Crystal, Case, Theory, Remark, Result
"Si(100)-(2×1), with one Cl on each dimer atom", "etch step (*Si)2(*SiCl)Si• + HBr(g) → (*Si)2(*SiCl)SiBr + H(g) (the dangling bond taking Br from HBr), 1.18 nm² cell", r2SCAN+rVV10, not checked against measurements, "adsorption energy before reaction (negative if bound) -0.25 eV; reaction energy (from the separated reactants to the separated products) 0.31 eV; reaction energy (from the separated reactants to the adsorbed products, before desorption) 0.24 eV; desorption energy of the gaseous product 0.08 eV"
[Co(C4H13N3)(H2O)3]²⁺ in aqueous solution, "octahedral, quartet, ligand bound by 3 amine N; ligand, in any protonation state: diethylenetriamine", ωB97M-V/SMD//B3LYP-D4 with no outer waters, -, lowest Wiberg bond order from Co to the ligand's amine N 0.20; highest Wiberg bond order from Co to the ligand's amine N 0.22; lowest Wiberg bond order from Co to water 0.13; highest Wiberg bond order from Co to water 0.15
isolated Si⁰–Os⁰ atom pair, "spin-polarized (unrestricted), lowest state found", scalar-relativistic r2SCAN, -, net number of unpaired spins (0.25 Å apart) 0.00; net number of unpaired spins (0.3 Å apart) 2; net number of unpaired spins (0.35 Å apart) 2; net number of unpaired spins (0.4 Å apart) 0.00; net number of unpaired spins (0.45 Å apart) 0.00; net number of unpaired spins (0.5 Å apart) 0.00
amorphous SiO2 with a surface OH density of 4.1 nm⁻², "reaction O-H* + SiH3Me → O-SiH2Me* + H2 (first ligand exchange), cell area 1.45 nm²", HSE06-D3(BJ)//r2SCAN+rVV10 with a ωB97M-V cluster correction, r2SCAN+rVV10 missed its lab check on barriers; one patch of a glass that a learned potential made, "activation barrier (from the adsorbed state) 1.81 eV; transition-state energy (relative to the separated reactants) 1.24 eV; reverse barrier (from the adsorbed products) 2.43 eV; overall barrier (largest rise from any state to a later one, desorption included) 1.81 eV"
rutile TiO2 with 2 Al for Ti and 1 O vacancy in 16 formula units, "lowest arrangement found, (100) film clamped to the lattice of RuO2, space group P1", DD-PBE0 on r2SCAN+rVV10 geometries, not checked against measurements; the rutile cell can't hold a distortion that may lower it, calculated band gap 3.4 eV
the gas-phase reaction SnH3(tBu) → SnH2 + isobutane, -, ωB97M-V//PBE0-D3(BJ), "not checked against measurements; unsure, as CCSD(T) disagrees", activation enthalpy at 298 K (one step) 230.4 kJ/mol; Gibbs energy of activation at 298 K and 1 bar (one step) 227 kJ/mol; Gibbs energy of activation at 500 K and 1 bar (one step) 225 kJ/mol; Gibbs energy of activation at 700 K and 1 bar (one step) 223 kJ/mol
amorphous In-Zn oxide (In:Zn = 1:2), "Zn atom (bonded to 4 O; 3.78 Å from the defect) at an O vacancy holding two H (charge 0; as two H on metals; the missing O was bonded to 2 In and 2 Zn; nearest metals Zn at 1.9 Å, In at 2.1 Å, In at 2.2 Å, Zn at 3.0 Å and Zn at 3.3 Å)", DFT-r2SCAN, not checked against measurements; a learned potential made the glass; with the core hole its sign may differ, initial-state Zn 1s binding-energy shift (relative to its element's mean in the defect-free film) 0.00 eV; initial-state Zn 1s binding-energy shift (relative to the same atom without the defect) -0.04 eV
bare (0001)-oriented ruthenium surface, "Mo atom (in Cl2MoO; bonded to O and 2 Cl, and to 2 Ru of the surface) of the adsorbed product of the step MoO2Cl2 → MoOCl2* + O*, 0.99 nm⁻² coverage", r2SCAN ΔSCF on r2SCAN+rVV10 geometries, not checked against measurements; the product may have lower forms; less sure for a transition metal in a compound, "core-level Mo 3d5/2 binding-energy shift (relative to Mo bonded to 2 O and 2 Cl in gaseous MoO2Cl2, after adding the adsorbate-free surface's work function) -5.55 eV; initial-state part of the Mo 3d5/2 shift (relative to Mo bonded to 2 O and 2 Cl in gaseous MoO2Cl2, after adding the adsorbate-free surface's work function) -1.54 eV; final-state (screening) part of the Mo 3d5/2 shift (relative to Mo bonded to 2 O and 2 Cl in gaseous MoO2Cl2, after adding the adsorbate-free surface's work function) -4.01 eV"
bare (110)-oriented molybdenum surface, "F atom (bonded to C, and to Mo of the surface; F-C 1.54 Å, F-surface Mo 2.28 Å) of intact adsorbed hexafluorobutadiene, 0.89 nm⁻² coverage", PBEsol ΔSCF on r2SCAN+rVV10 geometries, "its lab check passed, but had no case like this; at best metastable, as a reacted form is lower", "core-level F 1s binding energy (from the Fermi level, calibrated to one measured line) 684.87 eV"
gas-phase reaction Ru(C6H6) + Si(NH2)4 → RuH(NHSi(NH2)3)(C6H6), second reactant: a molecular model of an amino group; surface modeled: silicon nitride, PBE0-D3(BJ)//ωB97X-D3(BJ) (ωB97X-V for some structures), "not checked against measurements; the new group bends back onto the metal, which a surface may not allow", reaction enthalpy at 298 K -191.4 kJ/mol
the reaction Ti(CH3)2Cp2(g) + 4 SiH3Cl(g) → TiSi2(s) + 2 SiCl2(g) + 6 C2H4(g) + 2 H2(g), -, optB88-vdW//rev-vdW-DF2, "this method missed its lab check, putting depositions too far uphill", electronic reaction energy 3.57 eV; reaction free energy with each gas at 1 bar (200 °C) 0.11 eV; reaction free energy with each gas at 1 bar (300 °C) -0.65 eV; reaction free energy with each gas at 1 bar (400 °C) -1.39 eV
amorphous-phase Na2Si2O5, "reaction Si-O + H2O → Si-OH + H-O of one molecule with one Si-O bond, one site selected for a low-lying product, d(Si–O) = 1.67 Å, attacked Si with 4 O neighbors, leaving O with 2 Si and 1 Na, ∠ at O = 92° and 150° from this bond", rev-vdW-DF2 on r2SCAN+rVV10 geometries, "barely checked against measurements; a learned potential made the glass; other bonds change too; probably about 0.2 eV too low, to judge by coupled cluster on molecules; the search is unsure in glasses with a metal; includes the molecule's move from another atom, where it may react more easily", activation barrier (from the molecule's lowest state beside the bond) 0.68 eV